First-principles data

OH on the bare (111) surface of bixbyite In₂O₃, intact molecule, surface coverage 0.56 nm^-2; r2SCAN+rVV10; shortest bond from adsorbate O to surface In 2.23 Å; largest change in O-H bond length on adsorption -0.012 Å